Compound  System  Theory  Remark  Result
SiGe (F-43m) with Mg on 6.25% of the Si sites (1.5×10²¹ cm⁻³)  ordered alloy, periodic array of neutral dopants, at the undoped r2SCAN lattice, no spin-orbit coupling  LAK on r²SCAN geometries  not checked against measurements  E_VBM − EF of the pure host at equal hole concentration with a homogeneous compensating background charge 0.655 eV
ZnTe (F-43m) with N on 1.56% of the Te sites (2.8×10²⁰ cm⁻³)  periodic array of neutral dopants, at the undoped r2SCAN+rVV10 lattice, no spin-orbit coupling  DFT-r2SCAN  not checked against measurements  rigid-band Fermi energy measured downward from the valence band edge of the dopant-free host at matched hole density 0.102 eV; Fermi-level DOS of the undoped crystal in the rigid-band approximation (RBA) at the same hole density p 4.2e+21 per eV per cm³
3C-SiC:Be (F-43m, [Be] = 3.0×10²¹ cm⁻³, 6.25% of Si sites)  neutral dopant in a -43m configuration, repeated periodically, cell clamped at the dopant-free r2SCAN lattice, SO coupling ignored  TASK on r²SCAN geometries  not checked against measurements; another form is close in energy, and other methods may prefer it  E_VBM − EF of the pure host at equal hole concentration with a homogeneous compensating background charge 0.448 eV
Mg-doped AlAs (F-43m, 6.8×10²⁰ cm⁻³, 3.12% of Al sites substituted)  periodic charge-neutral doping, pristine r2SCAN lattice constants, SOC not included  LAK on r²SCAN geometries  not checked against measurements  εv − εF 0.126 eV; EC − EF 2.261 eV
HfS2 (P-3m1) with N on 5.56% of the S sites (1.7×10²¹ cm⁻³)  bulk layered crystal, periodic array of neutral dopants, at the undoped r2SCAN+rVV10 lattice, no spin-orbit coupling  HSE06 on r²SCAN+rVV10 geometries  not checked against measurements  rigid-band Fermi energy measured downward from the valence band edge of the dopant-free host at matched hole density 0.273 eV; Fermi-level DOS of the undoped crystal in the rigid-band approximation (RBA) at the same hole density p 1e+22 per eV per cm³
InAlP2 (P-4m2) with Zn on 12.5% of the Al sites (1.4×10²¹ cm⁻³)  ordered alloy, periodic array of neutral dopants, at the undoped r2SCAN lattice, no spin-orbit coupling  HSE06 on r²SCAN geometries  not checked against measurements  E_VBM − EF of the pure host at equal hole concentration with a homogeneous compensating background charge 0.317 eV
AlP (F-43m) with 6.25% of the Al atoms replaced by Cd (1.5×10²¹ cm⁻³)  periodic charge-neutral doping, pristine r2SCAN lattice constants, SOC not included  DFT-r2SCAN  not checked against measurements  rigid-band Fermi energy measured downward from the valence band edge of the dopant-free host at matched hole density 0.207 eV; Fermi-level DOS of the undoped crystal in the rigid-band approximation (RBA) at the same hole density p 1.1e+22 per eV per cm³
Cd-doped Ge (Fd-3m, 3.12 at.% substitutional Cd, 1.4×10²¹ cm⁻³)  periodic charge-neutral doping, pristine r2SCAN lattice constants, SOC not included, using the L-valley conduction band edge  TASK on r²SCAN geometries  not checked against measurements  E_VBM − EF of the pure host at equal hole concentration with a homogeneous compensating background charge 0.791 eV